{"compound": "reaction Ir(EtCp)(cod)* → Ir(cod)* + (EtCp)* on Ir(111) precovered with 3.7 CO per nm²", "system": "1.61 nm² cell, cod: 1,5-cyclooctadiene", "method": "rev-vdW-DF2", "remark": "this method missed its lab check on clean surfaces' barriers; the barrier may be too high, as the path starts above the reactants' lowest state; DFT didn't follow the whole path; it binds differently on the clean surface; the clean surface's value is doubtful", "energy of the transition state less that on the clean surface, both relative to the gas [eV]": 0.21}
{"compound": "CH3OH(a) → CH2OH(a) + H(a) on Rh(111) precovered with 1.3 hexafluoroacetylacetonato ligands/nm²", "system": "1.57 nm² cell, hfac: hexafluoroacetylacetonate", "method": "rev-vdW-DF2", "remark": "this method missed its lab check on clean surfaces' barriers; the clean surface's cell may differ in width", "energy of the transition state less that on the clean surface, both relative to the gas [eV]": -0.40}
{"compound": "reaction Ru(cymene)(tmm)* + O* → Ru(CH2C(CH)CH2)(cymene)* + OH* on Ru(0001) precovered with 5.0 O per nm²", "system": "1.59 nm² cell, cymene: p-cymene, tmm: trimethylenemethane", "method": "r2SCAN+rVV10//rev-vdW-DF2", "remark": "the same calculation in rev-vdW-DF2 missed its lab check on clean surfaces' barriers; the clean surface's cell may differ in width", "energy of the transition state less that on the clean surface, both relative to the gas [eV]": 0.50}
{"compound": "the reaction MoO2Cl2* + B* → MoO2Cl* + BCl* on Mo(321) precovered with 16.2 B per nm²", "system": "1.11 nm² cell", "method": "RPBE//rev-vdW-DF2", "remark": "the barrier may be far too high, as the path may not begin at the reactant's lowest pose; the surface itself rearranges; the layer rearranges into a higher form than its reference, and a lower one may exist; the search may have missed a lower arrangement of the layer; the clean surface's value is doubtful", "energy of the transition state less that on the clean surface, both relative to the gas [eV]": 2.61}
{"compound": "WF6* dissociation into WF5* and F* on the Si-terminated (112) surface of tetragonal WSi2 with 6.4 preadsorbed Cl atoms per nm²", "system": "1.24 nm² cell", "method": "RPBE//rev-vdW-DF2", "remark": "the layer has a lower arrangement that the search missed; the surface itself rearranges; may include a further rebuilding of the surface; it binds differently on the clean surface; the clean surface's value is doubtful", "energy of the transition state less that on the clean surface, both relative to the gas [eV]": 0.85}